fluorinated ($\bar{1}$11) face of monoclinic-phase HfO$_2$ carrying 18.3 fluorine atoms per square nanometer, C atom (bonded to 3 H and Al; one of 2 alike) of intact adsorbed AlMe2(OiPr), coverage 0.76 per nm²; r2SCAN ΔSCF on r2SCAN+rVV10 geometries (remark: its lab check passed, but had no case like this; the surface is metastable, as it has a lower form; a bond of the surface opens); C 1s core-level binding energy (CLBE, from the surface's pre-adsorption vacuum level, aligned to one measured peak): 289.46 eV
(0001) face of alpha-phase Al$_2$O$_3$, hydroxylated to 5.1 terminally bound and 5.1 bridge-bonded OH per nm², C atom (in C3H9Si; bonded to 3 H and Si; one of 3 alike) of the adsorbed product of the step O-H* + SiMe3(NMe2) → O-SiMe3* + HNMe2, coverage 0.73 per nm²; PBEsol ΔSCF on r2SCAN+rVV10 geometries (remark: its lab check passed, but had no case like this; the product may have lower forms); C 1s core-level binding energy (CLBE, from the surface's pre-adsorption vacuum level, aligned to one measured peak): 289.27 eV
α-cristobalite SiO$_2$(101) surface with 4.9 single silanol groups per nm², C atom (in a molecule with no bond to the surface; bonded to 2 H, C and Si) of intact adsorbed Si(nPr)(OMe)3, coverage 0.61 per nm²; r2SCAN ΔSCF on r2SCAN+rVV10 geometries (remark: its lab check passed, but had no case like this); C 1s core-level binding energy (CLBE, from the surface's pre-adsorption vacuum level, aligned to one measured peak): 290.55 eV
β-Si3N4(0001) with 6.0 NH2 and 6.0 NH per nm², C atom (in a molecule with no bond to the surface; bonded to 3 H and N; one of 8 alike) of intact adsorbed Sn(NMe2)4, coverage 0.67 per nm²; r2SCAN ΔSCF on r2SCAN+rVV10 geometries (remark: its lab check passed, but had no case like this); C 1s core-level binding energy (CLBE, from the surface's pre-adsorption vacuum level, aligned to one measured peak): 290.47 eV